* YbLuO2Cl2 (P2/m): rev-vdW-DF2 avg. distance from Yb to its 4 NNs 2.214 Å, avg. distance from Lu to its 4 NNs 2.222 Å